The point defect Ni_Hf in monoclinic hafnium oxide (charge +1, spin 1/2, about C1 symmetry, nucleus: O with 1 Ni at 1.85 Å and 2 Hf at 2.10 to 2.14 Å, 2.55 Å from the atom with the most spin) was studied in HSE06 (remark: a lower, rearranged state exists; the ground state is unsure), where its isotropic hyperfine interaction with the oxygen-17 nucleus equals -8.36 MHz, its anisotropic part b of the ¹⁷O hyperfine interaction (A∥ = a_iso + 2b) equals -7.30 MHz, its ¹⁷O quadrupolar coupling constant C_Q equals -8.35 MHz, its quadrupole asymmetry parameter equals 0.14, its ∫(ρ↑ − ρ↓) dV over the atom's Voronoi cell equals 0.037 electrons and its integrated s spin density inside the atomic PAW sphere equals 0.001 electrons. Within PBEsol on HSE06 geometries, Ge on Si's site next to P on Si's site in α-quartz SiO2 [P3221] (charge 0, spin 1/2, about C1 symmetry, nucleus: O with 1 Si at 1.60 Å and 1 Ge at 1.78 Å, 1.78 Å from the atom with the most spin, the higher in isotropic coupling's size of 2 such) (remark: this charge is never the stable one) is found to have an isotropic hyperfine interaction with the oxygen-17 nucleus of -84.9 MHz, an anisotropic part b of the ¹⁷O hyperfine interaction (A∥ = a_iso + 2b) of -5.90 MHz, a ¹⁷O quadrupolar coupling constant C_Q of -6.07 MHz and a ∫(ρ↑ − ρ↓) dV over the atom's Voronoi cell of 0.043 electrons.